Relaxed structures from a DFT study of As on N's site at the threading mixed (a+c) dislocation in AlN (P63mc)

They can include metastable forms and reference structures, such as a clean host or a free molecule. Learned potentials proposed many of the starting structures, and made any amorphous part.

The defect in the dipole's cell (Al336AsN335, charge +1, net moment 1 μB), relaxed in r2SCAN:
672
Lattice="18.421 -18.8895 1.8583 18.7425 18.8895 -2.6399 0 0 9.9566" pbc="T T T"
N 13.575 11.733 -1.651
N 22.899 11.658 -1.542
Al 27.484 7.241 -1.419
N 16.72 11.742 -1.434
N 19.842 11.696 -1.409
Al 25.938 9.859 -1.274
N 21.578 14.377 -1.267
N 15.388 14.527 -1.29
N 18.515 14.417 -1.219
Al 26.061 4.59 -1.059
Al 24.432 7.214 -1.087
Al 13.523 9.885 -1.123
Al 15.12 7.182 -0.985
Al 22.878 9.875 -0.998
Al 24.467 12.524 -1.017
N 20.409 17.102 -0.955
Al 23.026 4.529 -0.851
Al 18.263 7.209 -0.876
Al 21.367 7.204 -0.91
Al 16.666 9.91 -0.918
Al 19.795 9.893 -0.88
Al 15.168 12.661 -0.883
N 17.337 17.17 -0.927
Al 27.884 2.046 -0.789
Al 16.834 4.507 -0.794
Al 19.953 4.519 -0.771
Al 18.323 12.598 -0.767
Al 21.419 12.571 -0.81
Al 31.404 1.244 -0.657
Al 24.818 1.879 -0.693
Al 34.499 0.994 -0.622
Al 18.671 1.818 -0.583
Al 21.751 1.826 -0.614
Al 17.046 15.347 -0.558
Al 20.108 15.289 -0.553
Al 29.546 -0.473 -0.529
Al 26.563 -0.717 -0.426
N 31.867 4.674 -0.316
Al 18.939 18.022 -0.246
Al 28.227 -3.217 -0.089
Al 9.443 0.45 -0.064
Al 33.411 3.708 -0.091
N 7.099 4.414 -0.006
Al 6.558 0.779 0.064
Al 3.504 0.871 0.076
As 30.475 -4.012 0.209
Al 13.175 -3.684 0.231
N 28.975 4.652 0.314
N 8.837 7.098 0.312
Al 5.434 3.538 0.397
N 10.376 4.266 0.487
N 27.434 7.256 0.461
N 10.409 9.911 0.475
N 8.721 -4.667 0.631
Al 8.622 3.428 0.611
N 25.897 9.885 0.61
Al 11.766 -6.373 0.703
Al 30.367 -6.358 0.667
Al 30.545 3.894 0.72
Al 7.193 6.204 0.709
N 11.966 7.107 0.67
N 7.174 -7.274 0.789
N 26.046 4.566 0.822
N 24.411 7.215 0.8
N 13.543 9.902 0.795
Al 29.013 6.411 0.874
N 15.134 7.174 0.928
N 22.851 9.891 0.893
N 24.415 12.563 0.87
Al 10.256 -9.019 0.97
Al 10.274 -3.874 0.995
N 32.721 -1.493 0.994
N 13.677 4.405 0.971
N 23.036 4.513 1.041
N 18.271 7.204 1.027
N 21.363 7.202 0.985
Al 27.471 9.012 1.034
N 16.672 9.915 0.991
N 19.783 9.904 1.02
N 15.181 12.669 1.032
N 27.935 1.966 1.097
N 16.854 4.488 1.113
N 19.97 4.505 1.128
Al 10.361 6.114 1.054
N 18.303 12.621 1.138
N 21.381 12.599 1.086
Al 8.746 -6.415 1.2
N 5.83 -4.575 1.171
N 31.437 1.39 1.238
N 24.854 1.839 1.207
Al 11.94 8.952 1.22
Al 32.515 -3.27 1.343
N 29.551 -0.506 1.34
N 34.525 1.07 1.283
N 12.5 1.609 1.332
N 15.602 1.76 1.314
N 18.694 1.799 1.318
N 21.778 1.806 1.286
Al 25.979 6.353 1.299
N 20.053 15.326 1.346
N 16.991 15.369 1.346
Al 27.614 3.756 1.374
Al 13.559 6.245 1.431
Al 24.41 8.988 1.369
Al 13.588 11.696 1.426
N 7.8 -1.969 1.503
N 20.506 -0.905 1.519
N 23.576 -0.891 1.492
N 26.618 -0.79 1.466
Al 12.159 3.433 1.547
Al 22.927 6.31 1.54
Al 15.098 8.988 1.489
Al 22.92 11.652 1.547
N 4.737 -1.834 1.615
N 11.32 -1.333 1.633
N 14.348 -0.997 1.633
N 17.429 -0.919 1.562
Al 24.605 3.646 1.63
Al 16.722 6.301 1.608
Al 19.842 6.308 1.638
Al 18.235 9.002 1.599
Al 21.338 8.988 1.56
Al 16.727 11.705 1.633
N 22.327 -14.386 1.719
N 19.209 -14.338 1.734
Al 7.391 -3.75 1.731
N 19.226 -3.614 1.743
N 22.308 -3.615 1.713
Al 34.333 -0.74 1.662
Al 15.32 3.576 1.721
Al 21.543 3.614 1.745
Al 19.847 11.681 1.67
N 18.887 18.059 1.652
N 25.397 -3.586 1.754
N 28.369 -3.356 1.758
Al 31.315 -0.483 1.77
N 9.415 0.484 1.797
Al 18.449 3.61 1.775
N 33.385 3.793 1.781
Al 15.424 14.432 1.801
Al 21.571 14.355 1.819
N 16.151 -14.272 1.888
N 20.932 -11.687 1.874
N 24.081 -11.735 1.935
N 22.546 -9.021 1.931
N 20.93 -6.318 1.865
N 24.052 -6.321 1.899
N 16.165 -3.636 1.857
Al 23.359 0.928 1.92
Al 26.458 1.034 1.862
Al 29.587 1.426 1.911
Al 18.506 14.389 1.864
Al 18.85 -17.973 1.965
N 17.834 -11.646 1.971
N 19.427 -8.994 1.954
N 17.837 -6.311 1.954
Al 4.411 -3.642 1.991
N 6.567 0.82 1.953
Al 14.125 0.83 2.011
N 3.522 0.9 1.974
Al 17.191 0.895 1.987
Al 20.272 0.908 1.965
Al 33.049 2.014 2.045
N 16.34 -8.982 2.125
N 25.694 -9.027 2.057
N 27.214 -6.257 2.079
N 13.149 -3.761 2.097
Al 28.247 -1.562 2.144
Al 20.393 17.077 2.125
Al 20.736 -15.293 2.223
N 14.766 -11.611 2.241
N 14.775 -6.344 2.178
Al 19.002 -1.803 2.199
Al 22.077 -1.796 2.165
Al 25.161 -1.748 2.156
Al 11.174 0.519 2.181
Al 17.332 17.132 2.154
Al 17.666 -15.253 2.303
Al 15.94 -1.827 2.278
Al 9.492 -1.495 2.339
Al 6.355 -1.017 2.288
N 5.457 3.575 2.304
Al 22.473 -12.616 2.429
N 13.266 -8.974 2.441
Al 17.727 -4.509 2.445
Al 20.788 -4.508 2.364
Al 23.882 -4.498 2.377
Al 12.898 -1.972 2.394
Al 3.262 -0.92 2.351
Al 19.373 -12.579 2.454
Al 20.978 -9.904 2.51
Al 19.396 -7.202 2.517
Al 22.493 -7.215 2.484
Al 27.032 -4.406 2.483
N 8.641 3.439 2.503
N 30.407 3.706 2.489
Al 16.317 -12.535 2.64
Al 17.897 -9.88 2.615
Al 24.099 -9.932 2.555
Al 25.632 -7.196 2.584
N 11.714 -6.343 2.582
N 30.462 -6.221 2.592
Al 14.713 -4.554 2.648
N 7.222 6.224 2.617
N 11.725 -11.597 2.657
Al 16.339 -7.205 2.686
Al 8.199 1.593 2.659
Al 5.12 1.745 2.667
Al 2.044 1.808 2.674
Al 27.237 -9.957 2.76
N 10.146 -3.657 2.766
Al 31.955 4.611 2.801
N 28.955 6.368 2.754
Al 14.837 -9.855 2.873
N 10.205 -8.995 2.85
Al 28.774 -7.144 2.905
N 27.423 8.985 2.917
Al 13.294 -12.482 3.029
Al 13.294 -7.209 3.004
N 10.417 6.121 2.977
N 8.69 -6.36 3.078
Al 11.703 -4.555 3.099
Al 7.101 4.373 3.057
N 11.973 8.954 3.137
N 32.35 -3.411 3.179
N 27.52 3.671 3.241
N 25.928 6.316 3.185
Al 11.788 -9.852 3.258
Al 30.788 -4.465 3.264
N 13.585 6.238 3.341
N 24.372 8.97 3.257
N 13.574 11.759 3.33
Al 10.264 -7.248 3.445
N 12.14 3.447 3.438
Al 29.079 4.629 3.428
N 22.888 6.284 3.434
Al 8.802 7.077 3.373
N 15.105 9.005 3.399
N 22.899 11.658 3.436
N 34.279 -0.741 3.548
N 24.548 3.599 3.52
N 16.715 6.294 3.513
N 19.817 6.293 3.537
N 18.228 9.007 3.502
N 21.317 8.983 3.455
Al 10.365 9.88 3.541
N 16.725 11.732 3.542
N 7.289 -3.663 3.596
N 31.314 -0.54 3.641
N 15.299 3.559 3.628
N 21.5 3.582 3.644
Al 10.415 4.288 3.571
Al 27.483 7.243 3.56
N 19.842 11.695 3.569
Al 8.841 -4.625 3.75
N 18.416 3.586 3.678
Al 11.947 7.111 3.73
Al 25.938 9.859 3.705
N 21.576 14.377 3.713
N 15.397 14.476 3.692
N 23.32 0.886 3.82
N 26.429 0.963 3.763
N 29.545 1.323 3.801
N 18.507 14.415 3.766
N 18.869 -17.94 3.867
Al 7.224 -7.256 3.887
N 4.34 -3.595 3.882
N 14.099 0.797 3.905
N 17.157 0.863 3.886
N 20.233 0.874 3.865
N 33.036 2.049 3.928
Al 26.063 4.585 3.922
Al 24.433 7.213 3.892
Al 13.509 9.907 3.87
Al 32.693 -1.6 4.04
Al 13.654 4.445 4.032
Al 15.117 7.186 3.996
Al 22.878 9.874 3.981
Al 24.467 12.524 3.962
N 20.406 17.1 4.026
N 20.753 -15.265 4.125
N 18.967 -1.836 4.097
N 22.05 -1.83 4.065
N 25.148 -1.794 4.057
N 28.258 -1.692 4.051
N 11.155 0.551 4.055
Al 23.03 4.525 4.128
Al 18.264 7.207 4.103
Al 21.368 7.202 4.068
Al 16.668 9.906 4.064
Al 19.795 9.892 4.099
Al 15.171 12.631 4.111
N 17.329 17.153 4.056
N 17.673 -15.214 4.198
N 15.9 -1.866 4.174
N 9.433 -1.384 4.24
N 6.295 -0.961 4.19
Al 27.895 2.035 4.2
Al 16.834 4.508 4.185
Al 19.955 4.517 4.207
Al 18.322 12.595 4.215
Al 21.418 12.57 4.169
N 19.373 -12.557 4.35
N 22.486 -12.593 4.331
Al 5.846 -4.598 4.27
N 17.688 -4.537 4.338
N 20.768 -4.531 4.263
N 23.894 -4.52 4.282
N 12.879 -2.026 4.272
N 3.205 -0.874 4.25
Al 31.416 1.243 4.328
Al 24.835 1.861 4.286
N 20.974 -9.894 4.409
N 19.373 -7.21 4.413
N 22.489 -7.22 4.388
N 27.093 -4.445 4.412
Al 29.582 -0.492 4.444
Al 34.515 1.005 4.364
Al 12.502 1.673 4.403
Al 15.586 1.789 4.389
Al 18.674 1.818 4.395
Al 21.759 1.823 4.364
Al 17.023 15.334 4.438
Al 20.101 15.287 4.428
N 16.3 -12.509 4.526
N 17.876 -9.872 4.507
N 24.112 -9.924 4.463
N 25.647 -7.208 4.498
N 14.652 -4.59 4.531
Al 26.638 -0.791 4.546
N 8.148 1.66 4.549
Al 17.393 -17.018 4.593
N 16.297 -7.218 4.574
Al 7.748 -2.045 4.603
Al 17.414 -0.895 4.64
Al 20.489 -0.887 4.596
Al 23.567 -0.871 4.57
N 1.998 1.849 4.573
N 5.079 1.793 4.566
N 27.267 -9.964 4.675
Al 4.711 -1.866 4.694
Al 11.293 -1.214 4.73
Al 14.335 -0.955 4.709
N 31.875 4.685 4.665
Al 18.929 18.017 4.733
Al 19.251 -14.365 4.817
Al 22.349 -14.414 4.793
N 14.798 -9.862 4.759
N 28.805 -7.167 4.802
Al 19.216 -3.596 4.822
Al 22.3 -3.595 4.788
Al 25.418 -3.553 4.821
N 13.246 -12.5 4.907
N 13.236 -7.237 4.888
Al 20.921 -6.305 4.943
Al 16.166 -3.61 4.943
Al 9.444 0.45 4.913
Al 33.414 3.713 4.888
Al 16.213 -14.303 4.981
Al 20.946 -11.697 4.953
Al 24.073 -11.749 5.004
Al 19.437 -8.99 5.036
Al 22.538 -9.017 5.005
Al 17.842 -6.297 5.037
Al 24.032 -6.306 4.971
N 11.618 -4.635 4.966
Al 28.603 -3.446 5
Al 6.56 0.779 5.043
N 7.1 4.414 4.972
Al 17.87 -11.657 5.058
N 11.739 -9.876 5.139
Al 25.666 -9.03 5.123
Al 27.167 -6.254 5.147
N 30.386 -4.344 5.064
Al 3.508 0.871 5.055
Al 16.367 -8.978 5.214
Al 13.176 -3.684 5.209
Al 14.821 -11.628 5.334
N 10.204 -7.279 5.324
Al 14.796 -6.322 5.273
N 28.964 4.663 5.288
N 8.835 7.096 5.29
Al 5.435 3.538 5.376
N 27.431 7.26 5.439
Al 13.309 -8.984 5.536
Al 30.347 -6.238 5.534
N 10.377 4.267 5.466
N 10.399 9.905 5.455
N 8.72 -4.667 5.61
Al 8.623 3.428 5.589
N 11.966 7.112 5.647
N 25.895 9.887 5.589
Al 11.766 -6.373 5.682
Al 30.539 3.926 5.686
Al 7.193 6.203 5.687
Al 11.784 -11.621 5.757
N 7.174 -7.274 5.767
N 26.046 4.566 5.801
N 24.409 7.216 5.778
N 13.517 9.942 5.78
N 24.413 12.564 5.849
Al 10.255 -9.018 5.948
N 32.676 -1.567 5.932
N 13.677 4.408 5.949
Al 29.009 6.419 5.855
N 15.127 7.187 5.906
N 22.85 9.892 5.872
Al 10.274 -3.874 5.973
N 23.036 4.514 6.019
Al 10.361 6.115 6.032
N 18.269 7.207 6.006
N 21.362 7.204 5.963
Al 27.469 9.015 6.013
N 16.667 9.923 5.97
N 19.78 9.906 5.998
N 15.152 12.665 6.017
N 5.829 -4.575 6.149
Al 32.399 -3.379 6.139
N 27.944 1.964 6.082
N 16.852 4.492 6.091
N 19.969 4.507 6.107
N 18.29 12.62 6.116
N 21.376 12.6 6.065
Al 8.746 -6.414 6.178
N 31.452 1.35 6.225
N 24.857 1.837 6.182
Al 11.934 8.959 6.198
N 29.56 -0.53 6.315
N 34.52 1.038 6.266
N 12.501 1.61 6.31
N 15.602 1.761 6.292
N 18.695 1.801 6.296
N 21.779 1.806 6.263
Al 25.978 6.354 6.277
Al 24.409 8.989 6.347
N 20.03 15.324 6.326
N 16.923 15.358 6.331
N 26.629 -0.811 6.432
Al 27.615 3.757 6.354
Al 13.557 6.249 6.409
Al 13.509 11.782 6.378
N 17.347 -16.985 6.489
N 7.799 -1.969 6.481
N 17.43 -0.918 6.54
N 20.508 -0.904 6.496
N 23.581 -0.89 6.468
Al 12.159 3.435 6.524
Al 22.925 6.311 6.518
Al 15.084 9.011 6.46
Al 21.336 8.99 6.538
Al 22.916 11.654 6.526
N 4.736 -1.834 6.594
N 11.32 -1.332 6.612
N 14.348 -0.996 6.611
Al 34.298 -0.784 6.63
Al 24.605 3.645 6.605
Al 16.718 6.307 6.585
Al 19.84 6.31 6.616
Al 18.229 9.008 6.578
Al 16.704 11.718 6.614
Al 19.839 11.685 6.649
N 18.867 18.054 6.629
N 22.328 -14.386 6.697
N 19.212 -14.335 6.713
Al 7.39 -3.75 6.71
N 19.229 -3.613 6.721
N 22.317 -3.612 6.689
N 25.429 -3.578 6.723
Al 15.32 3.578 6.699
Al 21.543 3.615 6.723
Al 15.271 14.455 6.732
N 20.932 -6.317 6.844
N 16.167 -3.635 6.835
Al 31.316 -0.514 6.76
N 9.415 0.484 6.775
Al 26.459 1.025 6.823
Al 18.448 3.611 6.753
N 33.388 3.781 6.757
Al 18.466 14.391 6.837
Al 21.557 14.357 6.796
Al 18.858 -17.97 6.945
N 16.154 -14.269 6.867
N 20.933 -11.685 6.852
N 24.08 -11.736 6.913
N 17.835 -11.645 6.95
N 19.427 -8.992 6.932
N 22.546 -9.02 6.909
N 17.838 -6.31 6.932
N 24.055 -6.32 6.877
N 28.581 -3.44 6.917
N 6.566 0.82 6.932
Al 20.272 0.909 6.942
Al 23.359 0.929 6.896
Al 29.602 1.429 6.888
N 25.69 -9.028 7.035
Al 4.409 -3.643 6.971
Al 14.125 0.831 6.988
N 3.522 0.899 6.953
Al 17.191 0.896 6.965
Al 33.051 2 7.02
N 16.341 -8.981 7.103
N 27.199 -6.265 7.054
N 13.15 -3.76 7.075
Al 22.078 -1.794 7.14
Al 25.159 -1.745 7.132
Al 28.237 -1.565 7.101
Al 17.299 17.128 7.125
Al 20.378 17.076 7.1
Al 20.738 -15.292 7.202
N 14.768 -11.607 7.219
N 14.775 -6.343 7.156
Al 19.003 -1.802 7.176
Al 11.174 0.519 7.159
Al 17.67 -15.249 7.284
Al 20.792 -4.506 7.34
Al 23.89 -4.494 7.343
Al 15.94 -1.826 7.256
Al 9.491 -1.494 7.317
Al 6.353 -1.017 7.266
Al 3.259 -0.921 7.33
N 5.457 3.574 7.283
Al 19.374 -12.578 7.432
Al 22.473 -12.616 7.407
N 13.266 -8.973 7.42
N 30.362 -6.156 7.441
Al 17.729 -4.508 7.423
Al 27.016 -4.418 7.44
Al 12.898 -1.971 7.372
N 30.409 3.697 7.448
Al 20.979 -9.903 7.488
Al 24.097 -9.932 7.534
Al 19.397 -7.201 7.495
Al 22.494 -7.213 7.463
N 8.641 3.439 7.481
Al 16.318 -12.533 7.618
N 11.725 -11.595 7.636
Al 17.897 -9.878 7.593
Al 25.627 -7.2 7.569
N 11.714 -6.342 7.56
Al 14.714 -4.554 7.626
Al 30.25 -4.255 7.613
Al 8.198 1.592 7.637
Al 5.119 1.744 7.646
N 7.222 6.223 7.595
Al 27.233 -9.959 7.738
Al 16.34 -7.204 7.664
N 10.145 -3.657 7.745
Al 2.041 1.806 7.653
N 28.958 6.366 7.734
N 10.204 -8.994 7.829
Al 28.771 -7.141 7.848
Al 31.958 4.6 7.776
Al 14.839 -9.853 7.852
N 27.424 8.984 7.895
Al 13.297 -12.473 8.009
Al 13.294 -7.208 7.982
N 32.143 -3.471 7.969
Al 7.101 4.372 8.035
N 10.416 6.12 7.954
N 8.689 -6.36 8.057
Al 11.703 -4.554 8.077
N 11.971 8.947 8.116
Al 11.787 -9.85 8.236
N 27.521 3.683 8.218
N 25.927 6.32 8.163
N 24.372 8.971 8.235
N 13.585 6.237 8.32
Al 10.263 -7.246 8.424
N 12.139 3.446 8.416
Al 29.088 4.625 8.408
N 22.887 6.288 8.412
Al 8.801 7.075 8.351
N 15.114 8.997 8.37
N 21.317 8.984 8.433
N 34.228 -0.769 8.518
N 24.542 3.609 8.495
Al 10.413 4.286 8.548
N 16.717 6.292 8.49
N 19.817 6.295 8.515
N 18.227 9.01 8.48
Al 10.36 9.873 8.515
N 7.286 -3.663 8.575
N 31.282 -0.548 8.637
N 15.298 3.559 8.606
N 21.497 3.584 8.621
Al 8.839 -4.624 8.728
N 26.398 1 8.724
N 18.415 3.586 8.656
Al 11.946 7.106 8.708
N 18.868 -17.945 8.845
N 20.228 0.875 8.842
N 23.309 0.892 8.798
N 29.538 1.337 8.775
Al 7.221 -7.255 8.866
N 4.332 -3.596 8.861
N 14.097 0.797 8.883
N 17.155 0.863 8.864
N 33.028 2.044 8.901
N 22.034 -1.83 9.041
N 25.114 -1.782 9.037
N 28.142 -1.556 8.977
Al 32.633 -1.639 9.032
N 11.153 0.551 9.034
Al 13.653 4.444 9.011
N 20.752 -15.267 9.104
N 18.96 -1.837 9.075
N 17.672 -15.222 9.178
Al 5.841 -4.597 9.248
N 20.754 -4.533 9.239
N 23.849 -4.525 9.248
N 15.897 -1.866 9.152
N 9.431 -1.384 9.218
N 6.291 -0.961 9.168
N 3.196 -0.875 9.229
N 19.372 -12.56 9.328
N 22.486 -12.593 9.31
N 17.683 -4.538 9.316
N 26.957 -4.445 9.33
N 12.877 -2.027 9.25
N 20.973 -9.896 9.387
N 24.112 -9.925 9.441
N 19.371 -7.212 9.391
N 22.485 -7.223 9.366
Al 12.501 1.673 9.381
Al 15.585 1.789 9.367
N 16.299 -12.513 9.504
N 17.875 -9.874 9.485
N 25.648 -7.207 9.483
N 14.65 -4.591 9.509
N 8.146 1.659 9.528
N 5.076 1.792 9.544
Al 17.388 -17.03 9.57
N 16.296 -7.22 9.553
Al 7.745 -2.044 9.581
Al 17.41 -0.895 9.619
Al 20.479 -0.886 9.575
Al 23.541 -0.863 9.551
N 1.992 1.847 9.551
N 27.263 -9.968 9.654
N 14.797 -9.865 9.738
Al 4.705 -1.866 9.672
Al 11.291 -1.214 9.708
Al 14.334 -0.955 9.688
Al 19.25 -14.368 9.795
Al 22.349 -14.415 9.772
N 28.818 -7.171 9.778
Al 19.208 -3.596 9.801
Al 22.275 -3.595 9.767
Al 25.334 -3.552 9.806
N 13.247 -12.507 9.886
Al 20.945 -11.699 9.931
N 13.236 -7.238 9.866
Al 20.918 -6.306 9.921
Al 24.026 -6.306 9.949
N 11.617 -4.635 9.944
Al 16.163 -3.61 9.921
Al 16.213 -14.308 9.959
Al 17.869 -11.659 10.036
Al 24.073 -11.749 9.982
Al 19.436 -8.991 10.014
Al 22.536 -9.019 9.984
Al 17.84 -6.298 10.016
N 11.74 -9.878 10.117
Al 25.665 -9.03 10.103
Al 27.17 -6.235 10.123
Al 16.366 -8.98 10.193
Al 14.821 -11.631 10.313
N 10.205 -7.28 10.302
Al 14.796 -6.323 10.251
Al 13.31 -8.985 10.515
Al 11.786 -11.623 10.735
N 17.336 -16.994 11.465
